amorphous InGaZnO4 (cooled at 270 K/ps), Zn atom (bonded to 4 O; 3.51 Å from the defect) at an O vacancy holding two H (charge 0; as two H on metals; the missing O was bonded to 2 In and 1 Ga; nearest metals Ga at 1.8 Å, In at 2.3 Å, Zn at 2.8 Å, In at 2.9 Å and Zn at 3.5 Å) | HSE06 on r²SCAN geometries (remark: such values missed their lab check; a learned potential made the glass; includes a lasting rearrangement of the glass) | C_Q(⁶⁷Zn): 38.5 MHz